{"compound": "CHCCC(a) → CHC(a) + C2(a) on the molybdenum (110) surface", "method": "harmonic transition-state theory on r2SCAN+rVV10//rev-vdW-DF2", "remark": "the same calculation in rev-vdW-DF2 missed its lab check on barriers", "log10 kf(200 °C) in s⁻¹": 6.8, "log10 kf(300 °C) in s⁻¹": 7.9, "log10 kf(400 °C) in s⁻¹": 8.7, "log10(k_rev/s⁻¹) at 300 °C, per site at unit coverages": -1.0}
{"compound": "decomposition of surface-bound BHCl2 to surface-bound BHCl and chlorine adatom on Ru(0001)", "method": "harmonic transition-state theory on RPBE//rev-vdW-DF2", "log10 kf(200 °C) in s⁻¹": 11.8, "log10 kf(300 °C) in s⁻¹": 12.0, "log10 kf(400 °C) in s⁻¹": 12.1, "log10(k_rev/s⁻¹) at 300 °C, per site at unit coverages": 5.8, "base-10 logarithm of the reactive sticking coefficient at 300 °C": 0.0}